{"compound": "CsCaBr3", "space_group": "Cmcm", "method": "r²SCAN", "calculated smallest direct gap [eV]": 5.008}
{"compound": "Ag16SiGe", "space_group": "C2/m", "method": "HSE12s", "calculated band gap [eV]": 0.00}
{"compound": "MoTiC2", "space_group": "R-3m", "system": "vanadium replacing Mo, on 1 of 7 sublattice sites", "method": "rMS-RPBEl", "remark": "doubtful: it includes the strain energy of another functional's geometry", "substitution energy [eV]": -1.00}
{"compound": "SnHfS3Te", "space_group": "P3m1", "system": "point defect Se_S (site 2 of 3), on 1 of 12 sublattice sites", "method": "PBEsol", "remark": "doubtful", "density of states within about 0.4 eV of the Fermi level [states/eV per atom]": 0.278}